First-principles data

Compound; Symmetry; System; Theory; Isomer shift against Ir metal (Ir) [mm/s]
Zn2IrMn; Fm-3m, no. 225; 193Ir Mössbauer parameters; r2SCAN; -0.19
Sn3IrCa; I4mm, no. 107; 193Ir Mössbauer parameters; r2SCAN; -0.28
IrRuV; Cmcm, no. 63; 193Ir Mössbauer parameters; r2SCAN; 1.31
GeIrS4; C2/m, no. 12; 193Ir Mössbauer parameters; r²SCAN+rVV10; -0.27
Ga4Zn3IrLa2; P-4m2, no. 115; 193Ir Mössbauer parameters; r2SCAN; 0.24
IrCa3SrO6; C2, no. 5; 193Ir Mössbauer parameters; r2SCAN; -0.77
AlIrHf; Pnma, no. 62; 193Ir Mössbauer parameters; r2SCAN; 1.83
IrTb6Br10; P-1, no. 2; 193Ir Mössbauer parameters; r²SCAN+rVV10; 3.57
GaIrCoNb; I-4m2, no. 119; 193Ir Mössbauer parameters; r2SCAN; 0.68
Cu5IrZr6; Cmmm, no. 65; 193Ir Mössbauer parameters; r2SCAN; 2.37
IrRb4SbCl12; P4/mmm, no. 123; 193Ir Mössbauer parameters; r²SCAN+rVV10; -1.72
Ir3La8; R-3, no. 148; 193Ir Mössbauer parameters; r2SCAN; 3.24
IrTc; P-6m2, no. 187; 193Ir Mössbauer parameters; r2SCAN; 0.67
IrRuS4; P2_1/c, no. 14; 193Ir Mössbauer parameters; r2SCAN; -0.61
IrCo5; Cmmm, no. 65; 193Ir Mössbauer parameters; r2SCAN; 0.77
V3Ir2Ga3; P-62m; 193Ir Mössbauer spectrum; r2SCAN; 1.45